Calculated properties

Q: What does r2SCAN+rVV10 shifted to the HSE06 gap give for calcium hydride bromide (Cmcm, no. 63)?
A: The direct absorption onset at α = 1 μm⁻¹ is 5.40 eV, the calculated absorption onset relative to the band gap is 0.00 eV, the direct absorption onset at α = 10 μm⁻¹ is 5.98 eV, the linear absorption coefficient (direct transitions, 589 nm) is 0.00 per μm and the ideal solar cell efficiency for a 0.5 μm thick absorber with direct absorption only is 0.0 %.

Q: What does r2SCAN+rVV10 give for RbTl2PbBr5 (Immm)?
A: The Rb 4p orbital occupancy per atom is 6.0, the occupied Rb 4p band center relative to the valence band maximum is -11.00 eV, the Tl 6s orbital occupancy per atom is 2.0, the occupied Tl 6s band center relative to the valence band maximum is -4.15 eV, the Tl 6p orbital occupancy per atom is 0.8 and the Pb 6s orbital occupancy per atom is 1.9.

Q: What does r2SCAN+rVV10 give for TlAuPSe₂S (C2/m, no. 12)?
A: The formation energy from the elements is -0.29 eV/atom.

Q: What does r2SCAN give for Mg₃ZrRh₄ (R3̄m, no. 166)?
A: The Zr 4d orbital occupancy per atom is 2.9, the centre of gravity of the occupied Zr 4d states with respect to the Fermi energy is -2.93 eV, the Rh 4d orbital occupancy per atom is 8.7 and the centre of gravity of the occupied Rh 4d states with respect to the Fermi energy is -2.24 eV.

Q: What does r2SCAN give for Y₃Cu₂Ga₉ (Immm, no. 71)?
A: The volume-normalised absorption cross-section of a small spherical particle in water over 400–700 nm is 12 μm²/μm³ and the volume-normalised absorption cross-section of a small spherical particle in water over 700–1350 nm is 4.4 μm²/μm³.

Q: What does r2SCAN give for Pd₆PtIn₂ (Fmmm, no. 69)?
A: The reflectivity (450 nm) is 53 %, the reflectivity (550 nm) is 59 %, the reflectivity (633 nm) is 64 % and the reflectivity (650 nm) is 64 %.

Q: What does r2SCAN give for Hf₄Rh₃Zn (I4/mmm, no. 139)?
A: The electronic density of states N(EF) with SO coupling is 0.55 per eV per atom and the SOC-corrected cohesive energy is 5.87 eV/atom.

Task: estimate the r2SCAN result for Y₂Re₃Al (P6₃/mmc, no. 194).
Answer: formation energy from the elements -0.33 eV/atom

Task: estimate the r2SCAN+rVV10 shifted to the HSE06 gap result for Ca₂Ag₂US₆ (C2/m, no. 12).
Answer: calculated absorption onset relative to the band gap 0.09 eV, direct absorption onset at α = 10 μm⁻¹ 2.15 eV, linear absorption coefficient (direct transitions, 589 nm) 6.6 per μm and ideal solar cell efficiency for a 0.5 μm thick absorber with direct absorption only 26.8 %

Task: estimate the r2SCAN+rVV10 result for C₈H₁₆Cu₄I₄S₄ (P4/n, no. 85).
Answer: calculated min. direct gap (incl. SOC) 1.84 eV

Q: What does r2SCAN give for La₂Al₃ (Cmce, no. 64)?
A: The La 5d orbital occupancy per atom is 2.2, the centre of gravity of the occupied La 5d states with respect to the Fermi energy is -1.55 eV, the La 4f orbital occupancy per atom is 0.1, the centre of gravity of the occupied La 4f states with respect to the Fermi energy is -1.11 eV, the Al 3p orbital occupancy per atom is 2.2 and the centre of gravity of the occupied Al 3p states with respect to the Fermi energy is -2.26 eV.

Task: estimate the r2SCAN result for La₅Ru₂Ga (I4/mcm, no. 140).
Answer: imaginary part of the dielectric constant due to interband transitions at 3 eV 14 and imaginary part of the dielectric constant due to interband transitions at 5 eV 6.0

Q: What does r2SCAN give for Nb₄VW₃ (Pmmn, no. 59)?
A: The Nb 4d orbital occupancy per atom is 4.3, the centre of gravity of the occupied Nb 4d states with respect to the Fermi energy is -1.91 eV, the V 3d orbital occupancy per atom is 3.8, the centre of gravity of the occupied V 3d states with respect to the Fermi energy is -1.42 eV, the W 5d orbital occupancy per atom is 4.9 and the centre of gravity of the occupied W 5d states with respect to the Fermi energy is -2.26 eV.

Task: estimate the r2SCAN result for Y₅ZnAl₄ (P4/mmm, no. 123).
Answer: mean Bader charge on yttrium atoms 1.37 e, mean Bader charge on zinc atoms -1.35 e and mean Bader charge on aluminum atoms -1.37 e

Task: estimate the r2SCAN result for Y2IrCu (P4/mmm).
Answer: Y 4d orbital occupancy per atom 2.2, centre of gravity of the occupied Y 4d states with respect to the Fermi energy -2.49 eV, Ir 5d orbital occupancy per atom 8.1, centre of gravity of the occupied Ir 5d states with respect to the Fermi energy -2.54 eV, Cu 3d orbital occupancy per atom 9.7 and centre of gravity of the occupied Cu 3d states with respect to the Fermi energy -3.26 eV

Q: What does r2SCAN give for Ca₃Au₄In₄ (Immm, no. 71)?
A: The modulus of elasticity in shear is 20.6 GPa, the Young's modulus E is 56.2 GPa, the Poisson ratio is 0.36, the volumetric mass density is 8.67 g/cc, the bulk modulus −V(∂P/∂V) is 69.3 GPa and the universal anisotropy index A^U is 1.1.